Computed values

formula; symmetry; method; bulk modulus [GPa]
Ti2Rh5Al; Pbam, orthorhombic; r2SCAN meta-GGA; 231
Cs2ZrCl6; Fm-3m, cubic; r2SCAN+rVV10; 16